Simulation summary

1. the gas-phase ion-pair formation e⁻ + SiMeBr2 → SiMeBr⁺ + Br⁻ + e⁻: CCSD(T)//ωB97X-D3(BJ) (remark: not checked against measurements) reaction threshold energy from thermochemistry at 0 K 7.84 eV
2. pair of neutral Ga and Rb atoms in vacuum, lowest electronic state found, unrestricted calculation: scalar-relativistic r²SCAN N_α − N_β at R = 0.25 Å 2, N_α − N_β at R = 0.3 Å 0.00, N_α − N_β at R = 0.35 Å 0.00, N_α − N_β at R = 0.4 Å 0.00, N_α − N_β at R = 0.45 Å 0.00, N_α − N_β at R = 0.5 Å 0.00
3. MeSO3H adsorbed on amorphous SiO2 with 4.1 OH per nm², coverage 0.69 × 10¹⁴ cm⁻², molecular state: r²SCAN+rVV10 (remark: this method missed its lab check; distant slab atoms move, so it may depend on the cell's size; one small patch, and a learned potential made the glass; the surface is metastable, as it has a lower form) binding energy to the surface (negative if bound) -1.20 eV
4. aqueous half-reaction [Cu(C3H10N2)(H2O)3]²⁺ + e⁻ ⇌ [Cu(C3H10N2)(H2O)]⁺ + 2 H2O, ligand, in any protonation state: 1,3-diaminopropane: ωB97M-V/C-PCM//B3LYP-D4 with no outer waters and a literature proton hydration energy (remark: the same calculation in ωB97M-V/SMD missed its lab check; a structure keeps a stray imaginary mode) standard reduction potential vs. SHE 0.61 V
5. scission of SiHF* into SiH* and F* on the (011) face of PtSi terminated by Si (axes b < a < c): harmonic transition-state theory on optB88-vdW//rev-vdW-DF2 (remark: the same calculation in rev-vdW-DF2 missed its lab check on barriers) log10 of the forward rate coefficient in s⁻¹ at 200 °C 5.7, log10 of the forward rate coefficient in s⁻¹ at 300 °C 6.9, log10 of the forward rate coefficient in s⁻¹ at 400 °C 7.7, log10 k_b (s⁻¹ per site, unit coverages) at 300 °C 4.0
6. product complex of the gas-phase protolysis Ru(EtCp)2 + HCl → Ru(EtCp)Cl + EtCpH, singlet; EtCpH: 1-ethylcyclopentadiene: PW6B95-D3(BJ)//ωB97X-D3(BJ) (remark: not checked against measurements) H_rel (298 K, separated reactants as zero) 33.2 kJ mol⁻¹
7. gaseous Ni(CO), name: carbonylnickel: r²SCAN-D4//ωB97X-D3(BJ) (remark: the double hybrid and the other functionals disagree) adiabatic IP 8.04 eV
8. Nb_Mo with an adjacent Te vacancy in freestanding single-layer 2H-MoTe₂: hybrid DFT (HSE06) (remark: a lower bound, as the guest's own compounds aren't counted; not checked against measurements) E_f (q = 0, Mo-rich, μ_Nb = μ(bcc Nb)) 1.36 eV, E_f (q = 0, Te-rich, μ_Nb = μ(bcc Nb)) 0.86 eV
9. gaseous Nb(NtBu)(OH), name: (tert-butylimido)(hydroxo)niobium: ωB97M-V//ωB97X-D3(BJ) (remark: a ground state's spin is unsure) Nb 4d component of the MO emptied upon vertical ionization 81 %, O 2p component of the MO emptied upon vertical ionization 6 %, N 2p component of the MO emptied upon vertical ionization 5 %, hole-orbital weight outside the occupied free-atom shells (vertical ionization) 8 %, rms radius of the hole orbital for vertical ionization 1.4 angstrom
10. zinc-blende GaAs (F4̄3m, No. 216), hydrogen in an interstitial position, q = +1: DFT (r2SCAN) Bader partial charge q on one arsenic atom lying 1.5 Å from the defect center -0.22 e, Bader partial charge q on one gallium atom lying 1.9 Å from the defect center 0.66 e, q_Bader(Ga) averaged over 3 atoms 3.2 Å from the defect center 0.66 e, q_Bader(As) averaged over 3 atoms 3.2 Å from the defect center -0.66 e, q_Bader(As) averaged over 6 atoms 4.2 Å from the defect center -0.66 e, q_Bader(Ga) averaged over 4 atoms 4.2 Å from the defect center 0.67 e
11. monoclinic (P21/c) ZrO₂ with Y on 6.25% and Ga on 6.25% of cation sites and compensating vacancies on 3.12% of O sites, no applied stress, one SQS realization with cell contents Zr₂₈Y₂Ga₂O₆₂: r²SCAN+rVV10 crystallographic density 5.710 g/cm^3, ω_eff of the polar phonons 340 cm-1
12. gaseous ZnEt2(NCMe), NCMe: acetonitrile: PBE0-D3(BJ) interatomic distance between the central zinc atom and the carbon atom of the ligand 1.952 angstrom, interatomic distance between the central zinc atom and the nitrogen atom of the ligand 2.587 angstrom, intrinsic atomic orbital partial charge on the central zinc 1.18 e, central-atom Zn charge from Bader charge analysis 0.84 e